Crystal  Space group  Functional  Result
BaAgBiS3  P2_1/m  r²SCAN+rVV10  dE_g/dP 38.8 meV/GPa; theoretical band gap volume deformation potential -1.80 eV; theoretical derivative of the smallest direct gap with respect to ln V -2.19 eV; bulk modulus under hydrostatic loading 46.3 GPa
Y2Cu2O5  C2/m  r2SCAN meta-GGA  dE_g/dP -1.8 meV/GPa; theoretical band gap volume deformation potential 0.24 eV; theoretical derivative of the smallest direct gap with respect to ln V -0.25 eV; slope of ln(magnetic moment) vs. ln(volume) 0.08; bulk modulus under hydrostatic loading 134 GPa
In(TeO3)Br  P2_1/c  r²SCAN+rVV10  dE_g/dP -5.8 meV/GPa; theoretical band gap volume deformation potential 0.22 eV; theoretical derivative of the smallest direct gap with respect to ln V 0.96 eV; bulk modulus under hydrostatic loading 38.0 GPa
TiTeSe4  C2/m  r²SCAN+rVV10  dE_g/dP -98.7 meV/GPa; theoretical band gap volume deformation potential 2.59 eV; theoretical derivative of the smallest direct gap with respect to ln V 1.91 eV; bulk modulus under hydrostatic loading 26.3 GPa